Calculated properties

Compound, Symmetry, System, Theory, Remark, Result
scandium nickel boride ScNiB4, "Pbam, #55", "r²SCAN geometry, c < a < b setting", LAK, -, Sharvin conductance per unit area through the (001) plane 0.575 ×10¹⁵ S/m²; Sharvin conductance per unit area through the (100) plane 0.425 ×10¹⁵ S/m²; Sharvin conductance per unit area through the (010) plane 0.302 ×10¹⁵ S/m²; Sharvin conductance per unit area through the (110) plane 0.398 ×10¹⁵ S/m²; Sharvin conductance per unit area through the (101) plane 0.543 ×10¹⁵ S/m²; Sharvin conductance per unit area through the (011) plane 0.562 ×10¹⁵ S/m²
A15 SnTa3, -, r2SCAN-relaxed structure, LAK, -, Sharvin conductance per unit area through the (001) plane 0.613 ×10¹⁵ S/m²; Sharvin conductance per unit area through the (110) plane 0.648 ×10¹⁵ S/m²; Sharvin conductance per unit area through the (111) plane 0.653 ×10¹⁵ S/m²
CaCu4In, F-43m, -, r2SCAN with spin–orbit coupling, not checked against measurements, Sharvin conductance per unit area through the (001) plane 0.599 ×10¹⁵ S/m²; Sharvin conductance per unit area through the (110) plane 0.651 ×10¹⁵ S/m²; Sharvin conductance per unit area through the (111) plane 0.644 ×10¹⁵ S/m²; orientation-averaged ballistic conductance per unit area 0.633 ×10¹⁵ S/m²
scandium gold silicide ScAuSi, "P-6m2, #187", r2SCAN-relaxed structure, r²SCAN, -, Sharvin conductance per unit area through the (0001) plane 0.0603 ×10¹⁵ S/m²; Sharvin conductance per unit area through the (10-10) plane 0.0668 ×10¹⁵ S/m²; Sharvin conductance per unit area through the (11-20) plane 0.0668 ×10¹⁵ S/m²; Sharvin conductance per unit area through the (10-11) plane 0.0690 ×10¹⁵ S/m²
FeSi-type GaPt, -, r2SCAN-relaxed structure, r²SCAN, -, Sharvin conductance per unit area through the (001) plane 0.287 ×10¹⁵ S/m²; Sharvin conductance per unit area through the (110) plane 0.285 ×10¹⁵ S/m²; Sharvin conductance per unit area through the (111) plane 0.290 ×10¹⁵ S/m²
CaZn2, Imma, "r2SCAN structure, axes a < b < c", LAK, -, Sharvin conductance per unit area through the (001) plane 0.497 ×10¹⁵ S/m²; Sharvin conductance per unit area through the (100) plane 0.527 ×10¹⁵ S/m²; Sharvin conductance per unit area through the (010) plane 0.473 ×10¹⁵ S/m²; Sharvin conductance per unit area through the (110) plane 0.509 ×10¹⁵ S/m²; Sharvin conductance per unit area through the (101) plane 0.523 ×10¹⁵ S/m²; Sharvin conductance per unit area through the (011) plane 0.491 ×10¹⁵ S/m²
zirconium palladium phosphide Zr5Pd9P7, "Amm2, #38", "r2SCAN cell and atomic positions, with b > c > a", r²SCAN, -, Sharvin conductance per unit area through the (001) plane 0.151 ×10¹⁵ S/m²; Sharvin conductance per unit area through the (100) plane 0.133 ×10¹⁵ S/m²; Sharvin conductance per unit area through the (010) plane 0.103 ×10¹⁵ S/m²; Sharvin conductance per unit area through the (110) plane 0.133 ×10¹⁵ S/m²; Sharvin conductance per unit area through the (101) plane 0.150 ×10¹⁵ S/m²; Sharvin conductance per unit area through the (011) plane 0.150 ×10¹⁵ S/m²
Hf2Al3 intermetallic, "Fdd2, #43", "r²SCAN geometry, c < a < b setting", HSE06, -, Sharvin conductance per unit area through the (001) plane 0.489 ×10¹⁵ S/m²; Sharvin conductance per unit area through the (100) plane 0.378 ×10¹⁵ S/m²; Sharvin conductance per unit area through the (010) plane 0.326 ×10¹⁵ S/m²; Sharvin conductance per unit area through the (110) plane 0.353 ×10¹⁵ S/m²; Sharvin conductance per unit area through the (101) plane 0.454 ×10¹⁵ S/m²; Sharvin conductance per unit area through the (011) plane 0.468 ×10¹⁵ S/m²